Calculated properties

1. antiferroelectric PbZrO3, zirconium-site bismuth, atoms exchanged with reservoirs of the pure elements: HSE06 hybrid DFT (remark: a hybrid suits this metal reservoir poorly; not checked against measurements) formation energy (E_F = E_g/2) 7.99 eV, equilibrium charge state for a mid-gap Fermi level -1 e, energy of formation for net charge +1 with the electron chemical potential at the VBM 7.07 eV, energy of formation for net charge -1 with the electron chemical potential at the VBM 9.96 eV, energy of formation for net charge -3 with the electron chemical potential at the VBM 16.85 eV